[rev-vdW-DF2//r2SCAN+rVV10] bare Cu(111), reaction Mo(cht)(CO)3 → C10H7MoO3* + H* (by C-H scission; Mo(cht)(CO)3 = tricarbonyl(cycloheptatriene)molybdenum), 0.88 nm² cell (remark: r2SCAN+rVV10 missed its lab check on barriers; crowded by its periodic images; the adsorbed molecule has a nearly broken bond): activation barrier (from the adsorbed state) = 0.76 eV
[RPBE] fcc-Cu(111)/bcc-W(110) (4 ML)/fcc-Cu(111) junction, listed from the bottom up, matched at 9:7:9 surface cells, strained by up to 1.7%, each crystal's close-packed rows turned from the last one's by 7° then 7°, the two leads twinned (remark: the same calculation in r2SCAN missed its lab check; an idealized interface): work of adhesion (between the W and the upper Cu) = 3.09 J/m²
[r2SCAN + T-matrix and Boltzmann transport] cubic BAs (space group #216), Mo(B) defect, charge -1, no free-carrier scattering, 1e20 defects/cm³ (remark: this method missed its lab check on dopants that give free carriers): lattice thermal conductivity at 300 K (with only the defect's mass change) = 171 W/(m K), lattice thermal conductivity at 300 K (with only the defect's force-constant change) = 163 W/(m K)
[r2SCAN+rVV10] originally bare AlN(101̄0) in which 3.2 N per nm² were replaced by 3 Cl apiece, reaction N(surface) + 3/2 Cl2(g) → 3 Cl(surface) + 1/2 N2(g), 0.93 nm² cell (remark: not checked against measurements): mean reaction energy (from zero up to this coverage) = -6.23 eV
[PBE0-D3(BJ)//ωB97X-D3(BJ)] gas-phase electron–MoBr(CO)₂ collision process yielding the Mo(CO)₂⁺ fragment ion, a neutral Br atom and 2 free electrons (remark: not checked against measurements; a ground state's spin is unsure): thermochemical threshold energy at 0 K = 10.82 eV
[LAK ΔSCF on r2SCAN geometries] amorphous indium gallium zinc oxide with an atomic ratio of In:Ga:Zn = 3:2:1, metal with a share of the trapped electrons at interstitial H (charge -1; with two electrons trapped on metals) (remark: not checked against measurements; a learned potential made the glass; without the cell's charged background, about 0.2 eV higher per unit of positive charge; some sites may ionize in a larger cell; most sites include a lasting rearrangement of the glass; most sites are probably less stable than at charge +1): core-level In 3d binding-energy shift (relative to its element's mean in the defect-free film, mean over 15 sites where that is In) = -0.34 eV, core-level In 3d binding-energy shift (relative to its element's mean in the defect-free film, lowest of 15 sites where that is In) = -0.87 eV, core-level In 3d binding-energy shift (relative to its element's mean in the defect-free film, highest of 15 sites where that is In) = 0.00 eV, core-level In 3d binding-energy shift (relative to its element's mean in the defect-free film, mean over the 8 sites where it's bonded to 4 O) = -0.41 eV, core-level In 3d binding-energy shift (relative to its element's mean in the defect-free film, mean over the 4 sites where it's bonded to 5 O) = -0.32 eV
[DD-PBE0] H2O/2OH defect from one additional water molecule in amorphous In-Ga-Zn-O (cation composition 5:1:3), at a site beside a void where it rests at charge 0 as two hydroxyls, with O bonded to Zn at 2.03 Å, In at 2.22 Å, In at 2.31 Å, and O bonded to In at 2.13 Å, In at 2.16 Å, In at 2.43 Å (remark: a learned potential made the glass; not checked against measurements, and a related check on crystals missed; one site in one model): energy as two hydroxyls less that as the whole molecule = -1.51 eV
[PBE0-D3(BJ)//ωB97X-D3(BJ)] gas-phase protolysis Pt(acac)2 + HCl → Pt(acac)Cl + Hacac, Hacac: acetylacetone (enol), acac: acetylacetonate (remark: the same calculation in ωB97M-V missed its lab check on transition metals' reaction enthalpies): reaction enthalpy at 298 K = 107.5 kJ/mol
[RPBE//rev-vdW-DF2] reaction CH3C(CH2)C(CH2)(CH3)O* → dmbd* + O* on Ru(10-11), dmbd: 2,3-dimethylbutadiene (remark: not checked against measurements): reaction energy (each species adsorbed separately) = -1.24 eV
[RPBE//rev-vdW-DF2] surface reaction CCHCHCHC(ads) → CHCHCHC(ads) + C(ads) on the Si/Ti-terminated (131) face of C54-TiSi₂ (lattice parameters a < b < c) (remark: not checked against measurements; the surface itself rearranges): reaction energy (each species adsorbed separately) = 0.42 eV
[DFT-HSE06] doubly H-occupied O vacancy in amorphous indium zinc oxide (In/Zn = 1/2), mean over sites (remark: a learned potential made the glass; not checked against measurements; the RPA puts such levels lower in energy): transition level below conduction band (+2/0) = -0.76 eV, transition level below conduction band (+2/0, after any downhill hop at each charge) = -0.74 eV
[HSE06-D3(BJ)//r2SCAN+rVV10] 4H-SiC(0001), with one H on each top Si atom, etch step (*C)3SiH + Br(g) → (*C)3Si• + HBr(g) (Br• taking H), 0.98 nm² cell (remark: not checked against measurements; on the hexagonally stacked one of this polytype's two terraces; without the halogen atom's spin-orbit coupling): adsorption energy before reaction (negative if bound) = -0.60 eV, reaction energy (from the separated reactants to the separated products) = 0.02 eV